Y2ScInN4 (space group P4/mmm), +3% biaxial (001) strain at constant perpendicular cell length / optB86b-vdW / strain energy E_s: 27.50 meV/atom / average of the two in-plane principal stresses (tension taken as positive): 10.28 GPa
GeSi6C7 (space group R3m) / TASK / conduction-band effective mass: 0.38 m_e
Cs2Ag2Cd2Te3Se (space group C2) / DFT-PBEsol / lowest zone-centre optic mode frequency (negative when imaginary): 29.59 cm⁻¹
yttrium monoaluminate (space group R-3c) / DFT-r2SCAN / lowest zone-centre optic mode frequency (negative when imaginary): 39.99 cm⁻¹